alpha-Si3N4, -0.75% biaxial strain in the (0001) plane / GFN1-xTB (tight binding) / energy relative to the unstrained cell 1.424 meV/atom / mean in-plane stress, positive in tension -2.639 GPa
S1 Se1 Zn2 (P-4m2, tetragonal), +2.4% uniaxial strain along [001] / LDA / energy relative to the unstrained cell 2.213 meV/atom / uniaxial stress, positive in tension 1.473 GPa
kochkarite (PbBi4Te7) (P-3m1), -0.75% biaxial strain in the (0001) plane / PET-OMAD-S+D3(BJ) (machine-learned potential) / energy relative to the unstrained cell 0.450 meV/atom / mean in-plane stress, positive in tension -0.325 GPa
Ru4Ir (Cm), -3% uniaxial strain along [010] / MACE-MPA-0 (machine-learned potential) / energy relative to the unstrained cell 26.05 meV/atom / uniaxial stress, positive in tension -20.23 GPa